DFT results

1. ordered Sr0.75Ca0.25Te [Cmmm, No. 65]: r²SCAN + spin-orbit coupling intrinsic conductivity per unit relaxation time (σ/τ) at T = 900 K 0.00012 ×10¹⁸ per Ω m s